DFT results

Q: What does PBEsol on HSE06 geometries give for a complex of Y on the Hf site and F on the O site (YHf–FO) in monoclinic HfO2 (P21/c, monoclinic) (charge -1, spin 1/2, on the O site with 3 Hf at a mean 2.08 Å, about C1 symmetry, nucleus: Hf with 7 O at 2.05 to 2.24 Å, 3.37 Å from the atom with the most spin) (remark: hardly checked against measurements for such a metal; the orbital term is left out, and may be large; the isotropic part lacks core polarization)?
A: The isotropic component of the ¹⁷⁷Hf hyperfine tensor is 16.5 MHz and the dipolar ¹⁷⁷Hf hyperfine coupling constant T (A∥ = a_iso + 2T) is -1.17 MHz.